Within MACE-MPA-0 (machine-learned potential), SiGe5O12 [P1] is found to have a mixing energy relative to SiO2 and GeO2 in the C2/c structure of 5.061 meV atom⁻¹.